Task: estimate the r²SCAN result for HfZrO4 [P212121].
Answer: E_form -3.76 eV/atom